Simulation summary

Compound & System & Theory & Remark & Minimum Co-Co interatomic distance in the cluster [angstrom] & Minimum distance to surface Mo atoms [angstrom] & Total Bader charge of the cluster [e] & Total Hirshfeld spin moment of the cluster [Bohr magnetons] & Adhesion energy relative to the free cluster frozen in its supported geometry (positive = bound) [eV] \\
\hline
a 2-atom Co cluster on Mo(110) & lowest flat-lying form & r2SCAN+rVV10 & its magnetic state differs between methods & 2.54 & 2.41 & -0.48 & 3.8 & 7.01 \\